First-principles data

[PET-OMAD-S (machine-learned potential)] TaNb2W2Ru (Cmmm): compression modulus = 228 GPa
[MACE-MPA-0 (machine-learned potential)] ScNiCuAl (F-43m): compression modulus = 112 GPa
[PBEsol] TiNbSi4 (F222): compression modulus = 170 GPa
[PBEsol] NiAg3 (Pmmm): compression modulus = 137 GPa
[SevenNet-0 (machine-learned potential)] AlNbO4 (Pnc2): compression modulus = 195 GPa
[PBEsol] CaOsPtSi2 (I-4m2): compression modulus = 150 GPa
[HSE06] ZrAuAl (P-6m2): compression modulus = 137 GPa
[SevenNet-0 (machine-learned potential)] NbW4 (I4/mmm): compression modulus = 241 GPa